Task: estimate the r2SCAN result for RhBi (space group Pnma).
Answer: calculated Eg^SOC 0.00 eV
In the lab, RhBi (B8_1, P63/mmc) shows a band gap of 0 eV (a metal, no gap).

Task: estimate the r²SCAN+rVV10 result for TaSbS4 (space group P2/m).
Answer: ε2 at 3 eV excluding the intraband (Drude) term 5.0 and ε2 at 5 eV excluding the intraband (Drude) term 11

Task: estimate the r2SCAN result for YIrSb (space group Pnma).
Answer: Fermi-level density of states 0.43 per eV per atom

Q: What does r2SCAN give for Rb2Pu3AsO12 (space group P1)?
A: The atomic volume is 17.3 A^3/atom.